| formula | symmetry | system | theory | remark | result |
|---|---|---|---|---|---|
| indium gallium arsenide (InGa2As3) | P6_3mc | - | PET-OMat-S (machine-learned potential) | - | GH 31.54 GPa; Young's modulus (Voigt–Reuss–Hill average) 79.22 GPa; second-order elastic constant C11 98.26 GPa; second-order elastic constant C12 38.20 GPa; second-order elastic constant C13 23.64 GPa; second-order elastic constant C33 119.6 GPa |
| In2B3N5 | Fmm2 | at p = 1 GPa | vdW-DF-cx | - | mean atomic volume 11.1 Å3/atom |
| hafnium zirconium oxide (HfZr3O8) | P-4m2 | - | r2SCAN | doubtful | hole effective mass (harmonic mean over directions) 1.566 m_0 |
| sodium lutetium selenide (NaLuSe2) | R-3m | at the lattice parameters of NaLuS2 | PET-MAD-S 1.6 (machine-learned potential) | without LO-TO splitting | highest Γ-point phonon frequency 227 cm-1 |